Computed values

Crystal & Space group & System & Theory & Result \\
\hline
zirconium chromium boride (ZrCrB) & P4/nmm, No. 129 & neutral missing zirconium atom (VZr), calculated in a cell of 24 atoms & optB88-vdW & density of states within about 0.4 eV of the Fermi level 0.685 states/eV per atom; largest spin moment on one atom 0.000 μB \\
BiSbAs2 & Pm, No. 6 & - & r2SCAN & density of states within about 0.4 eV of the Fermi level 0.125 states/eV per atom \\
MnCrO2F2 & Cmmm, No. 65 & - & rVV10 & density of states within about 0.4 eV of the Fermi level 0.301 states/eV per atom; spin polarisation near the Fermi level 86.28 %; largest spin moment on one atom 3.464 μB \\
chromium molybdenum carbide (CrMo3C2) & Fmm2, No. 42 & - & MN15-L & density of states within about 0.4 eV of the Fermi level 0.653 states/eV per atom \\